crystal & symmetry & functional & result \\
\hline
B1 Ga7 P8 & Pm, #6 & DFT-PBEsol & bulk modulus 91 GPa \\
Pb2ZrSnO6 & R3m & DFT-PBE & formation energy -1.96 eV/atom \\
ScAlN2 & R3m & DFT-PBE & static dielectric constant 11.4 \\
Cd1 Hg3 Se2 Te2 & Pm, #6 & PET-OMAD-S (machine-learned potential) & formation energy -0.23 eV/atom \\